## orthorhombic NH4Cu(HSeO3)2Cl (Pnma)
r2SCAN+U results
magnetic moment per atom: 0.0 μ_B/atom